DFT results

Q: What does r2SCAN+rVV10 give for ordered Ba0.5Sr0.5S2 (P4/nbm)?
A: The formation energy is -1.7 eV per atom.